Calculated properties

According to rev-vdW-DF2, COOH* → CO2* + H* on Ru(0001) precovered with 11.8 O/nm² (A = 1.02 nm²) (remark: this method missed its lab check on clean surfaces' barriers) has an ETS − EIS, with the adsorbed reactant as initial state of 1.42 eV and a transition-state energy relative to the separately adsorbed products of 1.62 eV.

According to r2SCAN+rVV10, the reaction N-H* + HfCpCl3 → N-Hf(C5H5)Cl2* + HCl (HfCpCl3 = trichloro(cyclopentadienyl)hafnium) at a full inhibitor layer of acetic acid (bound by AcOH + NH2* → C2H3O2* + NH3; 4.3 per nm²), less one molecule per cell, on amorphous Si3N4 with surface densities of 4.3 NH2 and 4.3 NH per nm² (supercell area of 1.16 nm²) (remark: not checked against measurements; its edge-sharing tetrahedra may be unusually reactive; one patch of a glass that a learned potential made; the slab has a lower form) has a ΔE‡ relative to the separated reactants of 0.17 eV, an activation energy Ea referenced to the adsorbed state of 1.64 eV, a ΔETS = ETS(with inhibitor) − ETS(without inhibitor), best site on each surface of 0.82 eV, a reaction energy from the separated reactants to the adsorbed products of 0.17 eV and an E(separated products) − E(separated reactants) of -0.07 eV.

According to CCSD(T)//PBE0-D3(BJ), the gas-phase reaction Bi(vinyl)Cl2 → BiCl2 + vinyl (remark: not checked against measurements) has a ΔH_diss(298 K) of the bond of 238.2 kJ mol⁻¹.

At the rev-vdW-DF2 level, the elementary step N2H4* → NH2NH* + H* on Mo(110) precovered with 1.7 cyclopentadienyl groups per nm² (A = 1.75 nm²) (remark: not checked against measurements) shows a reaction energy with each species adsorbed separately of -1.30 eV.

At the r²SCAN level, an O atom (bonded to 1 In, 1 Ga and 2 Zn at 1.90 to 2.29 Å) in low-density a-InGaZnO4 (ρ = 4.75 g/cm³) (melt-quench model no. 8, without defects) (remark: such values missed their lab check; a learned potential made the glass) shows a ¹⁷O C_Q of -2.38 MHz and a quadrupolar asymmetry parameter ηQ of 0.74.

According to PBEsol, cesium-I has a lattice parameter a of 6.009 Å. Experimentally, Cs (Im-3m) has a = 6.05 Å (bcc, equilibrium value at absolute zero).

According to r²SCAN, an In atom (neighbours O at 2.06, 2.10, 2.12, 2.21 and 2.27 Å; nearest metal Zn at 3.09 Å; 4.78 Å from the defect) at an O vacancy (charge +1; the missing O was bonded to 1 In and 3 Zn; nearest metals In at 1.9 Å, Zn at 2.2 Å, Zn at 2.5 Å, Zn at 2.5 Å and In at 3.3 Å) in amorphous oxide of In and Zn in the atomic ratio 1:3 (remark: a learned potential made the glass; it may ionize in a larger cell; this form is never the stable one in HSE06) has a s-like net spin within the atom's PAW radius of 0.007 electrons, a spin-up minus spin-down p occupancy of the atom's PAW sphere of 0.002 electrons and a d-orbital spin population in the atom's PAW sphere of 0.000 electrons.

According to HSE06, F on O's site next to F on O's site in α-quartz SiO2 in P3221 (charge +1, spin 1/2, about C1 symmetry, nucleus: O with 2 Si at 1.58 to 1.64 Å, 3.38 Å from the atom with the most spin) (remark: this charge is never the stable one) has a ¹⁷O A-tensor eigenvalue of smallest magnitude of -51.6 MHz, an intermediate-magnitude principal value of the ¹⁷O hyperfine tensor of -51.9 MHz, a largest-magnitude principal value of the ¹⁷O hyperfine tensor of -67.9 MHz and a core correction A1c to the ¹⁷O Fermi-contact hyperfine coupling of 3.05 MHz.